DFT results

- NaAu2 (Fd-3m): DFT-PBEsol density ρ 11.68 g/cm3, ⟨dNN⟩ 2.915 Å, a 7.797 Å, average distance from the Au site to its 6 nearest neighbors 2.757 Å; vs measured: a = 7.81 Å (Cu2Mg type (C15))
- NaCl-type potassium iodide: DFT-PBEsol isotropic shear modulus μ (Hill approximation) 6.11 GPa, isotropic Young's modulus in the Voigt–Reuss–Hill (VRH) scheme 15.72 GPa, elastic tensor component C11 29.67 GPa, elastic tensor component C12 3.49 GPa, elastic tensor component C44 3.47 GPa, polycrystalline Poisson's ratio ν (Hill average) 0.285; vs measured: shear modulus 6.2 GPa (cubic), Young's modulus 14 GPa, C11 27 GPa (NaCl type, single crystal), C12 4.3 GPa (adiabatic), C44 3.75 GPa (single crystal, 295.55 K, Brillouin scattering), Poisson's ratio 0.3
- hcp lithium metal (P6₃/mmc, no. 194), +1.5% uniaxial strain along [0001]: DFT-r2SCAN product of resistivity and electron mean free path in the ab plane 9.528 10⁻¹⁶ Ω m², ρ0λ along c 10.51 10⁻¹⁶ Ω m²
- PtS (platinum(II) sulfide) (P4₂/mmc, no. 131), -0.75% uniaxial strain along [001]: revTPSS (remark: doubtful) hole effective mass mh* harmonically averaged over directions 0.364 m0